{"compound": "CoNi2Al8", "space_group": "P-1", "system": "on the lattice of CoNi2Sn8", "method": "BEEF-vdW", "average DOS within approximately ±0.4 eV of the Fermi level [states/eV per atom]": 0.661}
{"compound": "Pt4CoCuAl6", "space_group": "I4/mmm", "method": "WC", "average DOS within approximately ±0.4 eV of the Fermi level [states/eV per atom]": 0.357}